Calculated properties

crystal; system; functional; remark; result
substitutional F on the O site in amorphous In-Ga-O (In:Ga = 1:2); at an O site originally bonded to Ga at 1.88 Å, Ga at 1.94 Å, Ga at 2.03 Å, Ga at 2.07 Å; HISS; "a learned potential made the glass; not checked against measurements; one site in one model"; Fermi level, counted upwards from the conduction band minimum, at which the ion takes two electrons and parts into a neutral O vacancy and a distant ion (charge +1) 0.05 eV
hydrated F⁻ and NH₄⁺ cleaving the Ge-Ge bond of GeH(GeH₃)(OH)-GeH₃, a cluster model of Ge; 3 further explicit waters, etchant at 1 mol/L, its parts already together, direct path with no adduct; PBE0-D3(BJ)/SMD//B3LYP-D4; "this method missed its lab check; ωB97M-V's barriers for Ge and SiGe are far above those from measured etch rates"; "Gibbs energy barrier at 25 °C (largest rise from the reactants or any minimum reached first) 128.8 kJ/mol; log10 of the Eyring rate per bond in s⁻¹ (25 °C, 1 mol/L of preassociated etchant) -9.8"
CH₃CH₂I/Ir(111) (methylcyclopentadienyl precoverage 1.9 nm⁻²); 1.61 nm² cell; RPBE//rev-vdW-DF2; the same calculation in rev-vdW-DF2 missed its lab check on clean surfaces; adsorption energy (negative if bound) 0.23 eV
heterostructure of SiO₂ on 4H-SiC with (112̄0) substrate orientation; "added N atom (bonded to 3 Si at 1.78 to 1.79 Å; 2.5 Å into the 4H-SiC from the interface) at N on C's site with added H (charge 0; 2.1 Å into the 4H-SiC from the interface) in a stack"; HSE06 ΔSCF; "atoms' shifts narrowly missed their lab check; one small model of the interface"; core-level N 1s binding energy (from the valence band maximum of 4H-SiC, calibrated to one measured line) 395.96 eV
RhAl deposition via RhCl(CO)₂(g) + 2 Al(CH₃)₃(g) → RhAl(s) + Al(CH₃)₂Cl(g) + 2 CO(g) + 4 CH₃(g); -; optB88-vdW//rev-vdW-DF2; this method missed its lab check, putting depositions too far uphill; "electronic reaction energy 4.26 eV; reaction free energy with each gas at 1 bar (200 °C) 1.42 eV; reaction free energy with each gas at 1 bar (300 °C) 0.92 eV; reaction free energy with each gas at 1 bar (400 °C) 0.42 eV"
fluorinated monoclinic HfO₂(001) surface with 7.6 bridging F atoms per nm²; "surface Hf atom (bonded to 4 O and 2 F, and to N of the adsorbate; 0.9 Å below the adsorbate-free surface's top heavy atom; one of 2 alike) beside intact adsorbed HfCp(NMe2)3, coverage 0.95 per nm²"; PBEsol ΔSCF on r2SCAN+rVV10 geometries; "its lab check passed, but had no case like this; one of several forms of this termination; the surface is metastable, as it has a lower form; less sure for a transition metal in a compound"; core-level Hf 4f7/2 binding-energy shift (relative to the substrate's own line) -0.03 eV
gaseous Ga(OiPr)2; name: diisopropoxogallium; G0W0@ωB97X-D3(BJ)//ωB97X-D3(BJ); not checked against measurements; "binding energy of occupied level 1 (counted from the highest, with levels of like energy grouped) 8.0 eV; binding energy of occupied level 2 (counted from the highest, with levels of like energy grouped) 9.8 eV; binding energy of occupied level 3 (counted from the highest, with levels of like energy grouped) 10.1 eV; binding energy of occupied level 4 (counted from the highest, with levels of like energy grouped) 10.4 eV; binding energy of occupied level 5 (counted from the highest, with levels of like energy grouped) 10.8 eV; binding energy of occupied level 6 (counted from the highest, with levels of like energy grouped) 11.6 eV"
the transition state of the gas-phase protolysis MgCp2 + HCOOH → Mg(HCOO)Cp + CpH; singlet path; ωB97X-D3(BJ); -; "H-C distance (forming bond) 1.37 Å; H-C Mayer bond order (forming bond) 0.47"